DFT results

zinc-blende SiGe (space group F-43m), (110) surface, 9.8 Å film, hydrogen-capped
functional: AM05
conduction band minimum below the vacuum level: 3.4 eV

trigonal HfSeTe (space group P3m1), two-dimensional (2D) nanosheet, number of layers: 1
functional: PBE+D3(BJ)
work function φ: 4.8 eV

monoclinic InGaAl2SbAs3 (space group Pm)
functional: GGA-PBEsol
mean atomic volume: 26 Å³/atom

hexagonal Nb2CP (space group P6_3/mmc), Ta substitutional on Nb, substituted fraction x = 1/16
functional: GGA-PBEsol
substitution energy: 0.1 eV

Ga2AlP2Sb, (11-20) surface slab, about 8 Å thick, orientation given in the ordered crystal's axes, with arsenic in place of the outermost antimony
functional: GGA-PBEsol
conduction band minimum below the vacuum level: 4.3 eV

B1 ZrN (001), 18.2-Å-thick slab
functional: DFT-LDA
DOS within ~0.2 eV of EF: 0.313 states/eV per atom

ScInN2 (space group Cmmm)
functional: GGA-PBE
theoretical energy band gap: 1.0 eV

Ga2TeS (space group R3m)
functional: rev-vdW-DF2
direction-averaged hole mass mh (harmonic mean): 0.347 m₀

trigonal Hf3ZrSe8 (space group P-3m1)
functional: DFT-LDA
mean atomic volume: 23 Å³/atom

AlInGa2Zn2O8 (space group Pm)
functional: MACE-MPA-0 (machine-learned potential)
VRH shear modulus G: 59.07 GPa
Hill-averaged Young's modulus: 157.8 GPa
frequency of the highest optical mode at Γ in the computed cell: 663.5 cm⁻¹
ΔE_mix vs. R3m InGaZnO4 and R3m AlGaZnO4: -3.345 meV atom⁻¹

rhombohedral CdHgS2 (11-20) (space group R3m), 8.4-Å-thick slab
functional: LAK
ionization energy: 6.2 eV

tetragonal Bi2O2Se (space group I4/mmm), Hf substitutional on Bi, substituted fraction x = 1/10
functional: SevenNet-0 (machine-learned potential)
substitution energy: -4.3 eV